Simulation summary

1. TaHf2AlB8 [P6/mmm], on the lattice of TaNb2AlB8: GGA-PBEsol phonon-limited basal-plane resistivity at 300 K 9.897 μΩ-cm, c-axis ρe-ph at 300 K 15.24 μΩ-cm, λe-ph 0.297, conduction-electron mean free path at 300 K 15.60 nm
2. MgV₄AlC₂ [P6̄m2, #187]: r²SCAN phonon-limited basal-plane resistivity at 300 K 32.99 μΩ-cm, c-axis ρe-ph at 300 K 108.0 μΩ-cm, λe-ph 0.425, conduction-electron mean free path at 300 K 4.689 nm
3. LaCaSi₄ [I4̄m2, #119]: GGA-PBEsol phonon-limited basal-plane resistivity at 300 K 24.35 μΩ-cm, c-axis ρe-ph at 300 K 69.08 μΩ-cm, λe-ph 0.485, conduction-electron mean free path at 300 K 6.475 nm
4. Zr₂PdN [R3m, #160], constrained to the Ti₂PdN lattice: r²SCAN phonon-limited basal-plane resistivity at 300 K 12.53 μΩ-cm, c-axis ρe-ph at 300 K 58.76 μΩ-cm, λe-ph 0.261, conduction-electron mean free path at 300 K 9.262 nm
5. LuIr₂Al₃ [P6/mmm, #191]: r²SCAN phonon-limited basal-plane resistivity at 300 K 33.35 μΩ-cm, c-axis ρe-ph at 300 K 9.788 μΩ-cm, λe-ph 0.571, conduction-electron mean free path at 300 K 7.720 nm
6. YAu2AgGa2 [P-3m1]: r²SCAN phonon-limited basal-plane resistivity at 300 K 25.68 μΩ-cm, c-axis ρe-ph at 300 K 45.24 μΩ-cm, λe-ph 0.946, conduction-electron mean free path at 300 K 4.183 nm
7. HfW2C2 [R-3m]: r²SCAN phonon-limited basal-plane resistivity at 300 K 20.64 μΩ-cm, c-axis ρe-ph at 300 K 19.98 μΩ-cm, λe-ph 0.746, conduction-electron mean free path at 300 K 4.453 nm
8. ZrIr2Li [P4/mmm], on the lattice of ZrIr2Zn: GGA-PBEsol phonon-limited basal-plane resistivity at 300 K 17.02 μΩ-cm, c-axis ρe-ph at 300 K 36.41 μΩ-cm, λe-ph 0.524, conduction-electron mean free path at 300 K 6.589 nm
9. PtPdTe4 [P-3m1]: r²SCAN phonon-limited basal-plane resistivity at 300 K 26.78 μΩ-cm, c-axis ρe-ph at 300 K 29.36 μΩ-cm, λe-ph 0.464, conduction-electron mean free path at 300 K 6.973 nm
10. Sr₅Mg [P4/mmm, #123], constrained to the Ca₅Mg lattice: GGA-PBEsol (remark: doubtful) phonon-limited basal-plane resistivity at 300 K 62.43 μΩ-cm, c-axis ρe-ph at 300 K 157.6 μΩ-cm, λe-ph 0.551, conduction-electron mean free path at 300 K 5.145 nm
11. TaTiN2 [P321], on the lattice of TaMoN2: r²SCAN phonon-limited basal-plane resistivity at 300 K 49.95 μΩ-cm, c-axis ρe-ph at 300 K 47.58 μΩ-cm, λe-ph 0.422, conduction-electron mean free path at 300 K 5.046 nm
12. ZrReSi [P-62m]: GGA-PBEsol phonon-limited basal-plane resistivity at 300 K 68.66 μΩ-cm, c-axis ρe-ph at 300 K 25.79 μΩ-cm, λe-ph 0.175, conduction-electron mean free path at 300 K 9.263 nm
13. In3AlN3P [P3m1]: r²SCAN (remark: doubtful) phonon-limited basal-plane resistivity at 300 K 53.39 μΩ-cm, c-axis ρe-ph at 300 K 94.04 μΩ-cm, λe-ph 0.264, conduction-electron mean free path at 300 K 16.59 nm
14. Sc₆Al₂CN [Fm3̄m, #225], ε_[111] = -1.2%, uniaxial: GGA-PBEsol phonon-limited basal-plane resistivity at 300 K 21.73 μΩ-cm, c-axis ρe-ph at 300 K 21.72 μΩ-cm, λe-ph 0.105, conduction-electron mean free path at 300 K 14.41 nm
15. RuRh [P4/nmm, #129]: GGA-PBEsol phonon-limited basal-plane resistivity at 300 K 7.366 μΩ-cm, c-axis ρe-ph at 300 K 9.617 μΩ-cm, λe-ph 0.541, conduction-electron mean free path at 300 K 5.988 nm
16. TiTa2Si2 [P4/mbm]: r²SCAN phonon-limited basal-plane resistivity at 300 K 29.54 μΩ-cm, c-axis ρe-ph at 300 K 20.80 μΩ-cm, λe-ph 0.177, conduction-electron mean free path at 300 K 13.04 nm
17. BaMgPt₂In [I4̄m2, #119], constrained to the BaMgPt₂Al lattice: GGA-PBEsol phonon-limited basal-plane resistivity at 300 K 15.65 μΩ-cm, c-axis ρe-ph at 300 K 17.15 μΩ-cm, λe-ph 0.340, conduction-electron mean free path at 300 K 9.330 nm
18. LuGeTe [P4/nmm, #129], constrained to the ScGeTe lattice: GGA-PBEsol phonon-limited basal-plane resistivity at 300 K 18.65 μΩ-cm, c-axis ρe-ph at 300 K 56.43 μΩ-cm, λe-ph 0.562, conduction-electron mean free path at 300 K 6.048 nm
19. CaAuAl [P6̄2m, #189]: r²SCAN phonon-limited basal-plane resistivity at 300 K 21.15 μΩ-cm, c-axis ρe-ph at 300 K 21.10 μΩ-cm, λe-ph 0.382, conduction-electron mean free path at 300 K 8.141 nm
20. strontium digallide [P6/mmm, #191]: r²SCAN phonon-limited basal-plane resistivity at 300 K 22.73 μΩ-cm, c-axis ρe-ph at 300 K 55.56 μΩ-cm, λe-ph 0.353, conduction-electron mean free path at 300 K 8.123 nm
21. Nb₆TaZn [I4/mmm, #139]: r²SCAN (remark: doubtful) phonon-limited basal-plane resistivity at 300 K 64.76 μΩ-cm, c-axis ρe-ph at 300 K 121.0 μΩ-cm, λe-ph 1.468, conduction-electron mean free path at 300 K 1.285 nm
22. Ga2NAs [P3m1], +0.5% biaxial strain in the (0001) plane: GGA-PBEsol phonon-limited basal-plane resistivity at 300 K 36.69 μΩ-cm, c-axis ρe-ph at 300 K 67.15 μΩ-cm, λe-ph 0.270, conduction-electron mean free path at 300 K 11.76 nm
23. WPtRu [P4/nmm, #129], constrained to the WPtCu lattice: GGA-PBEsol phonon-limited basal-plane resistivity at 300 K 13.62 μΩ-cm, c-axis ρe-ph at 300 K 63.72 μΩ-cm, λe-ph 0.457, conduction-electron mean free path at 300 K 5.275 nm
24. Ni₂GaSb [P6̄m2, #187], constrained to the Ni₂SnSb lattice: r²SCAN phonon-limited basal-plane resistivity at 300 K 8.787 μΩ-cm, c-axis ρe-ph at 300 K 24.15 μΩ-cm, λe-ph 0.393, conduction-electron mean free path at 300 K 8.533 nm
25. BaZnSi [P6̄m2, #187]: GGA-PBEsol (remark: doubtful) phonon-limited basal-plane resistivity at 300 K 90.09 μΩ-cm, c-axis ρe-ph at 300 K 435.2 μΩ-cm, λe-ph 0.377, conduction-electron mean free path at 300 K 8.503 nm
26. Zr₄C₂SbS [P6̄m2, #187]: r²SCAN phonon-limited basal-plane resistivity at 300 K 25.73 μΩ-cm, λe-ph 0.491, conduction-electron mean free path at 300 K 6.737 nm
27. LaMgPtGe₂ [I4̄m2, #119], constrained to the SrMgPtGe₂ lattice: r²SCAN phonon-limited basal-plane resistivity at 300 K 22.02 μΩ-cm, c-axis ρe-ph at 300 K 27.23 μΩ-cm, λe-ph 0.311, conduction-electron mean free path at 300 K 10.10 nm
28. WIr₂Cu [I4/mmm, #139]: r²SCAN phonon-limited basal-plane resistivity at 300 K 12.49 μΩ-cm, c-axis ρe-ph at 300 K 6.555 μΩ-cm, λe-ph 0.265, conduction-electron mean free path at 300 K 11.45 nm
29. Zr2GaC [P63/mmc]: r²SCAN (remark: doubtful) phonon-limited basal-plane resistivity at 300 K 21.34 μΩ-cm, c-axis ρe-ph at 300 K 117.1 μΩ-cm, λe-ph 0.403, conduction-electron mean free path at 300 K 7.095 nm
30. AuIn₂Sn₂Sb [R3̄m, #166]: GGA-PBEsol phonon-limited basal-plane resistivity at 300 K 20.23 μΩ-cm, c-axis ρe-ph at 300 K 27.61 μΩ-cm, λe-ph 1.104, conduction-electron mean free path at 300 K 4.931 nm
31. LaYMo₂B₂N₂ [P4mm, #99]: r²SCAN phonon-limited basal-plane resistivity at 300 K 11.52 μΩ-cm, c-axis ρe-ph at 300 K 36.88 μΩ-cm, λe-ph 0.291, conduction-electron mean free path at 300 K 13.55 nm
32. YScCd [I4mm, #107]: GGA-PBEsol (remark: doubtful) phonon-limited basal-plane resistivity at 300 K 107.3 μΩ-cm, c-axis ρe-ph at 300 K 260.4 μΩ-cm, λe-ph 1.091, conduction-electron mean free path at 300 K 1.234 nm